Calculated properties

cubic cesium cadmium bromide
functional: r²SCAN
electron effective mass: 0.19 m_0

LiS2Sc (P-6m2, No. 187)
functional: DFT-LDA
remark: doubtful
electron effective mass: 1.00 m_0

AlGaS3 (Cc, No. 9)
functional: GGA-PBE
electron effective mass: 0.31 m_0

AgAlSeS (P-4), 2 + 2 superlattice
functional: GGA-PBEsol
electron effective mass: 0.16 m_0

Y4AlInN6 (Pmmn), 2 + 2 superlattice
functional: GGA-PBE
electron effective mass: 0.34 m_0

GaIn2N4Sc (R-3m, No. 166)
functional: GGA-PBEsol
electron effective mass: 0.29 m_0

Mo2S2TeSe (R3m), 1 + 1 superlattice
functional: r2SCAN+rVV10
electron effective mass: 0.65 m_0

HgS2Zn (P3m1, No. 156)
functional: PBE+D3(BJ)
electron effective mass: 0.07 m_0

BaHfO6PbSn (P4mm, No. 99), 1/1 superlattice
functional: vdW-DF-cx
electron effective mass: 0.40 m_0

SSeZn2 (P3m1, No. 156), 4/4 superlattice
functional: GGA-PBE
electron effective mass: 0.13 m_0

Li2SrTaNbO7 (P4/mmm), 2 + 2 superlattice
functional: GGA-PBE
electron effective mass: 0.43 m_0

Cd2SSe (P3m1, No. 156)
functional: GGA-PBEsol
electron effective mass: 0.08 m_0

HfO4Sn (P2_1/c, No. 14)
functional: PW91
electron effective mass: 0.37 m_0

H2NaO2Rb (Pm, No. 6)
functional: GGA-PBEsol
electron effective mass: 0.49 m_0

marcasite-type osmium diphosphide
functional: GGA-PBEsol
electron effective mass: 0.75 m_0

AlAsGa3P2Sb (Pm, No. 6), 2/2 superlattice
functional: PW91
electron effective mass: 0.10 m_0

C3GeSi2 (P6_3mc, No. 186)
functional: GGA-PBEsol
electron effective mass: 0.44 m_0

AlAs2GaIn2P2 (Pm, No. 6), 3/3 superlattice
functional: GGA-PBE
electron effective mass: 0.05 m_0

CdSSeTe2Zn3 (P3m1, No. 156), 1/1 superlattice
functional: r²SCAN
remark: doubtful: the gap is so narrow that the bands may be inverted
electron effective mass: 0.12 m_0

MgSe2Zn (Pmc2_1, No. 26), 1/1 superlattice
functional: GGA-PBEsol
electron effective mass: 0.14 m_0

AlB2N4Sc (P3m1, No. 156), 3/3 superlattice
functional: GGA-PBE
electron effective mass: 1.29 m_0

Ba2O6TiZr (P4/mmm, No. 123), 2/2 superlattice
functional: PBE+U
electron effective mass: 0.73 m_0

K2TeCl6 (Fm-3m)
functional: PW91
electron effective mass: 0.45 m_0

germanium disulfide (GeS2) (Ibam, No. 72)
functional: r2SCAN+D3(BJ)
electron effective mass: 0.64 m_0